- (110) B2 YbIr surface, film 13.9 angstroms in thickness: r2SCAN average nearest-neighbour interatomic distance 2.860 Å, z_max − z_min of the slab's atomic positions 12.10 Å, shortest interatomic distance 2.767 Å
- (110) CaAgF4 surface [I4_1/a, tetragonal], film 8.1 angstroms in thickness: r2SCAN average nearest-neighbour interatomic distance 2.100 Å, z_max − z_min of the slab's atomic positions 8.257 Å, shortest interatomic distance 1.995 Å